Simulation summary

Task: estimate the RPBE-D3//r2SCAN+rVV10 result for GaMe3 adsorbed on aminated monoclinic HfO2(001), with 3.8 bridging NH2 and 3.8 bridging OH per nm² (coverage 0.95 per nm², intact) (remark: not checked against measurements; the surface is metastable, as it has a lower form).
Answer: E_slab+ads − E_slab − E_ads,free -0.87 eV

Q: What does rev-vdW-DF2 give for SiFI3 adsorbed on Si-terminated hexagonal MoSi2(10-11)?
A: The F–Si bond length in the adsorbate is 1.60 Å and the maximum Si–I bond distance in the adsorbate is 2.46 Å.

Task: estimate the RPBE//rev-vdW-DF2 result for the reaction AlH3I* → AlH3* + I* on Al-terminated θ-CuAl2(001).
Answer: transition-state energy relative to the adsorbed reactant 0.22 eV

Q: What does HISS give for a V_O+2H complex in a-InGaZnO (In:Ga:Zn = 2:1:2) (remark: a learned potential made the glass; not checked against measurements)?
A: The standard deviation of the per-H reaction energy for H uptake by the vacancy from H2 gas across sites, charge state 0 when empty, 0 when filled, EF at the conduction band minimum is 0.25 eV and the standard deviation of the per-H reaction energy for H uptake by the vacancy from H2 gas across sites, charge state +2 when empty, 0 when filled, EF at the conduction band minimum is 0.32 eV.

Task: estimate the ωB97M-V//ωB97X-D3(BJ) result for the H⁻ + TeBr⁺ ion-pair channel of gas-phase TeHBr under electron impact (remark: not checked against measurements).
Answer: 0 K thermochemical threshold energy 10.48 eV

Task: estimate the r2SCAN meta-GGA result for o-HfO2 (Pca2₁, polar) with 4.69% of O sites vacant and uncompensated (homogeneous switching, Pca2_1 → Pbcm → Pca2_1 with O crossing the cation planes, stress-free Hf32O61 cell) (remark: not checked against measurements).
Answer: barrier height for polarization switching 149.8 meV per formula unit, energy of the switched state referenced to the as-built state, dopants staying on the same sites 0.1 meV per formula unit and half of the polarisation reversal 2P_s along the c-axis 67.6 μC cm⁻²

Q: What does r2SCAN on r2SCAN+rVV10 geometries give for a surface Si atom (bonded to 3 N, and to F of the adsorbate; 1.8 Å below the adsorbate-free surface's top heavy atom; Si-N 1.68 to 1.72 Å, Si-adsorbate F 1.61 Å) beside reacted F2 (split into 2 × F (on Si)) on amorphous Si3N4 with areal densities of 4.3 × 10¹⁴ NH2/cm² and 4.3 × 10¹⁴ NH/cm² (areal coverage of 0.86 per square nanometer) (remark: one small patch, and a learned potential made the glass; the surface is metastable, as it has a lower form; other products may be lower)?
A: The ground-state Bader charge of Si is 3.13 e and the Bader charge on Si in the core-hole state, including the charge of the hole is 3.19 e.

Task: estimate the HSE06 hybrid DFT result for Hf0.5Zr0.5O2 (Pca2₁) doped with Ti at 18.8% of the cation sublattice (stress-free, Hf13Zr13Ti6O64 SQS supercell, one configuration) (remark: not checked against measurements).
Answer: unit-cell edge length a 5.315 Å, cell length b 4.982 Å and cell length c 5.044 Å